Q: What does r²SCAN on HSE06 geometries give for a nearest-neighbor Ti(Si)–C(i) pair in 4H-silicon carbide [P63mc] (4H polytype, charge +1, spin 1/2, on the quasi-cubic site of Si, about Cs symmetry, nucleus: Si with 4 C at 1.78 to 1.86 Å, 2.79 Å from the atom with the most spin) (remark: this charge is never the stable one)?
A: The net spin within the atom's Voronoi cell is 0.047 electrons.